DFT results

Q: What does PBEsol give for Pd(Pt)^{0} (next to 1 Ni, 7 Pd and 4 Pt) in Pt4Pd3Ni in C2/m, #12 (relative to the pure elements, supercell of 32 atoms)?
A: The defect formation enthalpy ΔH_f is 0.04 eV.

Task: estimate the MACE-MPA-0 (machine-learned potential) result for a neutral Al vacancy (5-fold site) in LaAg2Al2 in P4/nmm (40-atom cell, from the pure elements).
Answer: defect formation enthalpy ΔH_f 1.31 eV

Task: estimate the PBEsol result for a neutral Al-on-Sb antisite (site 2 of 4) in In2AlAsSb2 in P3m1 (36-atom cell, from the pure elements).
Answer: defect formation enthalpy ΔH_f 1.51 eV

Q: What does r2SCAN give for Si(Au)^{0} in AuCu4Si in C2/m, #12 (relative to the pure elements, supercell of 24 atoms)?
A: The defect formation enthalpy ΔH_f is 0.14 eV.

Task: estimate the r2SCAN result for Va(Sc)^{0} in Sc2HfN3 in P-3m1, #164 (relative to the pure elements, supercell of 24 atoms).
Answer: defect formation enthalpy ΔH_f 4.91 eV

Task: estimate the PBEsol result for Va(Pt)^{0} in YPtPdIn in P-3m1, #164 (relative to the pure elements, supercell of 32 atoms).
Answer: defect formation enthalpy ΔH_f 1.81 eV

Task: estimate the r2SCAN+D3(BJ) result for Va(Cd)^{0} (site 1 of 2) in MgCd2Zn4S7 in Cm, #8 (relative to the pure elements, supercell of 28 atoms).
Answer: defect formation enthalpy ΔH_f 4.49 eV

Q: What does r2SCAN give for O(i)^{0} in Y3ScIn4N8 in Cm, #8 (relative to the pure elements, supercell of 32 atoms)?
A: The defect formation enthalpy ΔH_f is 0.00 eV.

Q: What does LDA give for Va(Sn)^{0} in Y6GaSn2 in P-62m, #189 (relative to the pure elements, supercell of 27 atoms) (remark: doubtful: it includes the strain energy of another functional's geometry)?
A: The defect formation enthalpy ΔH_f is 3.45 eV.

Q: What does r2SCAN+SOC give for C(i)^{0} in Hf6VSb2 in P31m, #157 (relative to the pure elements, supercell of 27 atoms) (remark: doubtful: it includes the strain energy of another functional's geometry)?
A: The defect formation enthalpy ΔH_f is -1.07 eV.

Task: estimate the PET-OMAD-S (machine-learned potential) result for Ba(i)^{0} in BaCu3S3 in R-3, #148 (relative to the pure elements, supercell of 28 atoms).
Answer: defect formation enthalpy ΔH_f -2.98 eV

Task: estimate the PBEsol result for Te(i)^{0} in HfTe in P-6m2, #187 (36-atom cell, Te-rich growth conditions).
Answer: defect formation enthalpy ΔH_f 5.31 eV

Task: estimate the r2SCAN result for Va(Se)^{0} (next to 3 Hg and 1 Zn) in Hg2ZnSe3 in P3m1, #156 (relative to the pure elements, supercell of 24 atoms).
Answer: defect formation enthalpy ΔH_f 1.91 eV

Task: estimate the r2SCAN result for Va(Sb)^{0} (9-fold site) in ZrSb in Cmcm, #63 (36-atom cell, Sb-rich growth conditions).
Answer: defect formation enthalpy ΔH_f 2.92 eV

Task: estimate the PBEsol result for O(i)^{0} in VMoIr6 in P-6m2, #187 (relative to the pure elements, supercell of 24 atoms).
Answer: defect formation enthalpy ΔH_f 1.83 eV

Q: What does PBEsol give for Va(I)^{0} (site 1 of 2) in KBa2TlI6 in R3, #146 (relative to the pure elements, supercell of 30 atoms)?
A: The defect formation enthalpy ΔH_f is 3.50 eV.

Q: What does PBEsol give for Bi(Zr)^{0} (next to 3 Bi, 2 Ga and 10 Zr) in Zr10Ga3Bi3 in P-62m, #189 (relative to the pure elements, supercell of 32 atoms)?
A: The defect formation enthalpy ΔH_f is 1.89 eV.

Q: What does r2SCAN+D3(BJ) give for Va(Pt)^{0} (next to 5 Se and 1 Te) in Pt3SSe3Te2 in Cm, #8 (relative to the pure elements, supercell of 27 atoms) (remark: doubtful: the cell, or its vacuum, may be too small for this result)?
A: The defect formation enthalpy ΔH_f is 2.38 eV.

Q: What does SG4 give for a neutral F interstitial in Pb8S3Se3Te2 in Pm (32-atom cell, from the pure elements) (remark: doubtful: it includes the strain energy of another functional's geometry)?
A: The defect formation enthalpy ΔH_f is -1.94 eV.

Q: What does HSE06 give for Al(Ga)^{0} (site 1 of 3) in Ga3Al4P2As5 in R3m, #160 (relative to the pure elements, supercell of 56 atoms) (remark: doubtful: it includes the strain energy of another functional's geometry)?
A: The defect formation enthalpy ΔH_f is -0.34 eV.

Q: What does PBEsol give for S(i)^{0} in Pd3AgS4 in P42/m, #84 (relative to the pure elements, supercell of 32 atoms)?
A: The defect formation enthalpy ΔH_f is 1.35 eV.

Task: estimate the HSE06 result for Li(i)^{0} in SrCuTeO6 in P312, #149 (relative to the pure elements, supercell of 27 atoms) (remark: doubtful: it includes the strain energy of another functional's geometry).
Answer: defect formation enthalpy ΔH_f -4.92 eV

Task: estimate the mBEEF result for Va(Fe)^{0} in FeIrO4 in I41md, #109 (relative to the pure elements, supercell of 24 atoms) (remark: doubtful: it includes the strain energy of another functional's geometry).
Answer: defect formation enthalpy ΔH_f 5.54 eV

Q: What does r2SCAN give for a neutral Cr vacancy in inverse trirutile Cr2WO6 in P42/mnm (36-atom cell, from the pure elements) (remark: not the ground state; doubtful)?
A: The defect formation enthalpy ΔH_f is 6.67 eV.

Task: estimate the r2SCAN+rVV10 result for a neutral V vacancy in Ta5VCN5 in P3m1 (48-atom cell, from the pure elements).
Answer: defect formation enthalpy ΔH_f 4.10 eV

Task: estimate the WC result for a neutral Bi-on-Ag antisite in Ag4InBi in F-43m (24-atom cell, from the pure elements) (remark: doubtful: it includes the strain energy of another functional's geometry).
Answer: defect formation enthalpy ΔH_f 0.55 eV

Task: estimate the rMS-RPBEl result for O(i)^{0} in PtAu2 in P-3m1, #164 (27-atom cell, Pt-rich growth conditions) (remark: doubtful: it includes the strain energy of another functional's geometry).
Answer: defect formation enthalpy ΔH_f 2.18 eV

Q: What does PBEsol give for O(i)^{0} in Cu6SnO8 in Fm-3m, #225 (relative to the pure elements, supercell of 30 atoms)?
A: The defect formation enthalpy ΔH_f is 0.69 eV.

Q: What does r2SCAN+SOC give for Zr(Hf)^{0} in ordered ScHf0.75Zr0.25N2 in R-3m, #166 (relative to the pure elements, supercell of 32 atoms) (remark: doubtful: it includes the strain energy of another functional's geometry)?
A: The defect formation enthalpy ΔH_f is 0.03 eV.

Task: estimate the PBEsol result for a neutral Tl vacancy in Tl2PbHfS4 in C2/c (32-atom cell, from the pure elements).
Answer: defect formation enthalpy ΔH_f 1.22 eV

Q: What does r2SCAN+D3(BJ) give for Sb(i)^{0} in Ga5Al2As6Sb in R3m, #160 (relative to the pure elements, supercell of 42 atoms) (remark: doubtful: it includes the strain energy of another functional's geometry)?
A: The defect formation enthalpy ΔH_f is 3.84 eV.

Task: estimate the MS1 result for P(Sb)^{0} (site 4 of 7) in ordered In0.5Ga0.5P0.125Sb0.875 in Pm, #6 (relative to the pure elements, supercell of 32 atoms) (remark: doubtful: it includes the strain energy of another functional's geometry).
Answer: defect formation enthalpy ΔH_f -0.10 eV